Simulation summary

r²SCAN shifted to the HSE06 gap gives the cesium barium zinc fluoride CsBaZnF6 (Imma) a refractive index at 589 nm for light polarized along a of 1.48, a refractive index at 589 nm for light polarized along b of 1.96 and a nc(589 nm) of 1.99.